* R-3 Ba2BiSbO6(10-11) on P63mc GaN(10-10): r²SCAN+rVV10 ideal work of separation 1.52 J/m2, minimum interfacial distance 1.89 Å, interface dipole -2.08 eV
* P-3m1 Ag2BaS2(0001) on P63/m Sr3GaN3(0001): r²SCAN+rVV10 ideal work of separation 1.43 J/m2, minimum interfacial distance 2.31 Å, interface dipole 1.04 eV
* Fm-3m RbH(100) on P42/mnm MgF2(100): r²SCAN+rVV10 ideal work of separation 0.347 J/m2, minimum interfacial distance 1.90 Å, interface dipole -1.68 eV
* I-43m Li3NbO4(110) on F-43m BeS(110): r²SCAN+rVV10 ideal work of separation 0.526 J/m2, minimum interfacial distance 1.58 Å, interface dipole -1.41 eV
* Pm-3m HoHg(111) on P63mc BeO(10-10): r²SCAN+rVV10 (remark: this method failed a lab check: work of separation) ideal work of separation 1.76 J/m2
* Cu(111)–Hf-terminated orthorhombic perovskite-structured SrHfO3(010) interface: r²SCAN+rVV10 (remark: this method failed a lab check: a work of adhesion's change between two substrates) ideal work of separation 1.19 J/m2, min(W_sep, 2γ_metal) 1.19 J/m2, θc 111 deg
* α-BiTaO4(110) deposited on hexagonal BN(0001): r²SCAN+rVV10 ideal work of separation 0.242 J/m2, minimum interfacial distance 2.51 Å, interface dipole 0.148 eV
* fcc Cu(100) deposited on cubic SrZrO3(100): r²SCAN+rVV10 (remark: this method failed a lab check: work of separation) ideal work of separation 1.36 J/m2
* P63mc ZnS(10-10) [4H polytype] on Fm-3m PbSe(111): r²SCAN+rVV10 ideal work of separation 0.336 J/m2, minimum interfacial distance 2.42 Å, interface dipole 0.869 eV
* rhombohedral LaAlO3(11-20) deposited on tetragonal CuInS2(110), coincidence cell 2: r²SCAN+rVV10 ideal work of separation 1.37 J/m2, minimum interfacial distance 2.19 Å, interface dipole -0.965 eV
* I4/mmm SrO2(001) on P2/c ScNbO4(010): r²SCAN+rVV10 ideal work of separation 1.01 J/m2, minimum interfacial distance 2.38 Å, interface dipole -0.860 eV
* grossite CaAl4O7(110) deposited on rhombohedral KPrO2(10-14): r²SCAN+rVV10 ideal work of separation 1.81 J/m2, minimum interfacial distance 1.75 Å, interface dipole 1.61 eV